Calculated properties

With PBEsol + Boltzmann transport, we obtain for F-covered IrAl(110) (CsCl structure type), 7.9 F atoms nm⁻², random deposition followed by annealing (averaged over 2 configurations, surface cell area 101 Å²) (remark: the same calculation in r2SCAN missed its lab check on pure metals; a wider cell would probably scatter more) a diffuseness 1 - p of electron scattering (share of drift momentum lost, 0 if specular) of 0.531, an added resistivity times thickness per surface of a thick film (averaged over current directions) of 21.69 μΩ cm nm, an added resistivity times thickness per surface of a thick film (current along [001]) of 18.50 μΩ cm nm and an added resistivity times thickness per surface of a thick film (current along [1-10]) of 24.74 μΩ cm nm. With rev-vdW-DF2, we obtain for AlH(CH3)Cl* → Al(CH3)Cl* + H* on the Al-terminated RuAl(100) surface a Al-H distance in the transition state (breaking bond) of 3.64 Å, a magnitude of the transition state's imaginary frequency (rigid slab) of 266 cm-1, a net Bader charge on the adsorbate in the transition state of -0.46 e and a zero-point correction to the forward barrier of -0.09 eV. Calculations on a substitutional Mo impurity at the Al site in wurtzite aluminium nitride (q = +1, 2 unpaired e⁻, directional avg., excl. free-carrier scattering) with HSE06 (partly with r²SCAN force constants) + T-matrix and Boltzmann transport (remark: the same calculation in r2SCAN missed its lab check on dopants that give free carriers; the defect's scattering is probably a little low; leaves out scattering by the defect's spin or reorientation) yield a threshold defect concentration (lowering the lattice thermal conductivity at 300 K by 10%) of 2.7e+18 cm⁻³ and a threshold defect concentration (lowering the lattice thermal conductivity at 300 K by 50%) of 5.3e+19 cm⁻³. With r²SCAN with HSE06 band edges + a hydrogenic model with r²SCAN's band mass, we obtain for Au in an interstitial position in wurtzite zinc monoxide (space group No. 186) (remark: a lower state may be missing; spin-orbit coupling matters here, and is left out; less sure for a partly filled d or f shell; the host's gap may be too narrow) a transition level above valence band (+1/0) of 2.51 eV and a transition level below conduction band (+1/0) of 0.03 eV. Calculations on tetragonal (P42/nmc) HfO2 with Y on 12.5% of the cation sites and F on 6.25% of the anion sites (stress-free, one quasi-random Hf28Y4O60F4 cell) with PBEsol (remark: not checked against measurements; the tetragonal cell is distorted, and is tetragonal only on average) yield a shortest edge of the pseudocubic cell of 5.094 Å, a middle edge of the pseudocubic cell of 5.098 Å and a longest edge of the pseudocubic cell of 5.211 Å. With PBEsol, we obtain for Ti-doped monoclinic HfO2 (P21/c) with 37.5% of cation sites substituted (zero pressure, one Hf20Ti12O64 SQS) (remark: not checked against measurements) a shortest edge of the pseudocubic cell of 4.985 Å, a middle edge of the pseudocubic cell of 5.068 Å and a longest edge of the pseudocubic cell of 5.198 Å. Calculations on the F–P complex (F_i–P_Si) in zinc-blende Si0.5Ge0.5 (an ordered alloy, charge 0, atom: F with 1 Si at 1.84 Å, part of the defect) with PBEsol ΔSCF on r²SCAN geometries (remark: such values missed their lab check, which had only other elements; one k-point can split like atoms by about 0.3 eV) yield a core-level F 1s binding-energy shift (relative to interstitial F at charge -1) of 0.30 eV. Calculations on gaseous TiCl3(OiPr)⁺ (doublet, cation of: trichloro(isopropoxo)titanium) with ωB97X-D3(BJ) (remark: the ion is at best metastable) yield a largest Cl-Ti-O angle of 109 degrees. Calculations on an O vacancy near the interface of a-Al2O3 on In2O3(001) in the bixbyite (Ia-3) structure (5.2 Å into the amorphous Al2O3 from interface 1, total charge +2, reaction: H in the O vacancy + H on a nearby anion → the vacancy + H2) with r2SCAN (remark: one path at one site in one model; only H's modes are counted, with one too many at the saddle; not checked against measurements) yield a zero-point correction to the forward barrier (with hydrogen) of -0.114 eV, a zero-point correction to the forward barrier (with deuterium) of -0.081 eV, a zero-point correction to the reverse barrier (with hydrogen) of -0.054 eV, a zero-point correction to the reverse barrier (with deuterium) of -0.038 eV, a zero-point correction to the reaction energy (with hydrogen) of -0.060 eV and a zero-point correction to the reaction energy (with deuterium) of -0.042 eV. With r2SCAN, we obtain for V_O defect in amorphous In-Ga-Zn oxide, In/Ga/Zn = 5/1/6 (sample #5, 162 atoms) (remark: a learned potential made the glass; not checked against measurements; the RPA puts such levels lower in energy) a transition level below conduction band (+2/0, between each charge's most stable site) of -0.49 eV. Calculations on a substitutional S impurity at the O site in monoclinic hafnium(IV) oxide (space group No. 14) (O sublattice position coordinated by 3 Hf atoms, mean separation 2.08 Å, total spin magnetization 0 μB (charge state +6), 1 μB (charge state +5), metastable state of the +5 defect) with r2SCAN (remark: it has rearranged away from the named sites; the same atoms are lower as another defect; one charge is never the lowest (negative U); an unsure charge correction; such energies were too low in their lab check) yield a vertical emission energy if radiative (electron capture at charge +6) of 1.08 eV. Calculations on the band of the C-C stretch of CH3 bonded to C (mixed with the wag of CH2 bonded to C and Si; one mode per cell) at the reacting site after the step O-H* + Si(nPr)Cl3 → O-Si(nPr)Cl2* + HCl on amorphous SiO2 with 4.1 OH per nm² (1.5 nm² cell) with r²SCAN+rVV10 (remark: not checked against measurements; one small patch, and a learned potential made the glass; the product may have lower forms) yield an infrared intensity (per cell, field normal to the surface) of 0.0 km/mol. With r2SCAN, we obtain for Cl at the coincidence-site interface joining Cu(001) to TiN(001) (substituting for Cu 1.6 Å from the interface plane, one solute atom per 0.83 nm², matched at 13:9 surface cells, rotated by 33.7°, TiN strained by 1.5% and 1.5%) (remark: not checked against measurements; an idealized interface, with no sites tried inside the TiN) a segregation energy from a substitutional site in bulk Cu (negative if bound) of -1.61 eV. With LC-ωPBE-D3(BJ)/SMD//B3LYP-D4 with no outer waters and a literature proton hydration energy, we obtain for the aqueous [Au(OH)2(H2O)2]⁺/[Au(OH)2]⁻ redox couple (2 e⁻, 2 H2O released on reduction) (remark: the same calculation in ωB97M-V/SMD missed its lab check; the method's mean absolute error on like measurements is 0.44 V) a standard reduction potential vs SHE of 1.07 V. Calculations on interstitial O at the (10 -6 -4 1)/(8 -6 -2 -9) asymmetric grain boundary (70°) of hcp Ru (site ranked 1 of 137 by stability with a machine-learned interatomic potential (1 = most stable), 0.99 solute atoms/nm²) with r2SCAN yield a shortest O-Ru distance of 1.98 Å, a Bader charge of the O solute of -0.99 e and a Voronoi volume of the O solute of 12.3 Å³. With PBE0-D3(BJ)//ωB97X-D3(BJ), we obtain for the protonolysis reaction TaF5(g) + HCOOH(g) → Ta(HCOO)F4(g) + HF(g) (remark: the same calculation in ωB97M-V missed its lab check on transition metals' reaction enthalpies) a reaction enthalpy at 298 K of 3.8 kJ/mol. Calculations on Zr in an interstitial position in hexagonal lanthanum sesquioxide (space group No. 164) (at the global minimum of its migration energy profile) with PBEsol (remark: not checked against measurements) yield a lowest principal value of the elastic dipole (positive if it expands the crystal) (charge +4, Fermi level at the valence band top) of 15.8 eV, a middle principal value of the elastic dipole (positive if it expands the crystal) (charge +4, Fermi level at the valence band top) of 18.3 eV and a highest principal value of the elastic dipole (positive if it expands the crystal) (charge +4, Fermi level at the valence band top) of 34.0 eV. With DD-PBE0 + transition-state theory with r²SCAN prefactors, we obtain for V_O defect in amorphous In-Ga-Zn oxide, In/Ga/Zn = 1/2/1 (sample-averaged value) (remark: a learned potential made the glass; not checked against measurements) a log10 of the defect's diffusivity in cm²/s (at 100 °C, Fermi level at the conduction band minimum, with trapping at charge 0) of -31.8, a log10 of the defect's diffusivity in cm²/s (at 200 °C, Fermi level at the conduction band minimum, with trapping at charge 0) of -25.2, a log10 of the defect's diffusivity in cm²/s (at 300 °C, Fermi level at the conduction band minimum, with trapping at charge 0) of -20.9 and a log10 of the defect's diffusivity in cm²/s (at 400 °C, Fermi level at the conduction band minimum, with trapping at charge 0) of -17.9. With rev-vdW-DF2//r²SCAN+rVV10, we obtain for the reaction In(acac)3* + 3 H* (on O) → In vacancy holding 3 H + In(acac)3(g) at a top In atom (originally bonded to 5 O) on bare bixbyite-type In2O3(111) (cell area 1.78 nm²) (remark: not checked against measurements; a state may be metastable; crowded by its periodic images) a desorption energy of the etch product of 2.59 eV. With scalar-relativistic r²SCAN, we obtain for a free pair of neutral silver and thallium atoms (zero of energy at infinitely separated atoms, lowest electronic state obtained) (remark: not checked against measurements; lacks spin-orbit coupling, which matters here) an interaction energy (1.2 Å apart) of 136.1 eV, an interaction energy (1.3 Å apart) of 89.52 eV, an interaction energy (1.4 Å apart) of 58.59 eV, an interaction energy (1.5 Å apart) of 37.80 eV, an interaction energy (1.6 Å apart) of 24.21 eV and an interaction energy (1.8 Å apart) of 8.957 eV. With r²SCAN+rVV10, we obtain for the etch step (*N)2(*NH)SiF + H2S(g) → (*N)2SiF(SH)···*NH2 (H2S adding across the Si-N back bond (to *NH)) on β-Si3N4(0001) slab capped with 6.0 NH2/nm² and 6.0 NH/nm² (in-plane cell area of 1.50 nm²) a zero-point correction to the activation barrier (from the adsorbed state) of 0.09 eV, a zero-point correction to the transition-state energy (relative to the separated reactants) of 0.13 eV, a zero-point correction to the adsorption energy before reaction of 0.05 eV and a zero-point correction to the reaction energy (from the separated reactants to the product) of 0.16 eV. Calculations on antimony-doped 4H-SiC (P6_3mc) with [Sb_C] = 7.6×10²⁰ cm⁻³ (1.56% of that sublattice) (ordered neutral h-site dopants, 4 Si neighbors, undoped-host lattice (r2SCAN), site sym. 3m, w/o SOC) with LAK on r²SCAN geometries (remark: not checked against measurements; another form is close in energy, and other methods may prefer it) yield a Fermi level above the conduction band edge (undoped host with as many electrons in jellium) of 0.285 eV. With LDA, we obtain for perovskite NdInO3 (stress-free, space group Pnma, pseudocubic axes a ≤ b ≤ c) (remark: the same calculation in r2SCAN+rVV10 missed its lab check) a soft-mode frequency along a of 111 cm-1, a soft-mode frequency along b of 149 cm-1, a soft-mode frequency along c of 149 cm-1, a soft-mode share of the ionic permittivity along a of 0.22, a soft-mode share of the ionic permittivity along b of 0.18 and a soft-mode share of the ionic permittivity along c of 0.18. With r²SCAN+rVV10, we obtain for GeCl4 adsorbed on Si(100)-(2×1), with one OH and one H on each dimer, and every OH on the same side of the row (coverage 0.85 per nm², intact) (remark: the clean slab may have lower forms; at best metastable, as a reacted form is lower in r2SCAN+rVV10) a shortest nonbonded distance from adsorbate Cl to surface H of 2.61 Å and a largest change in Ge-Cl bond length on adsorption of 0.015 Å.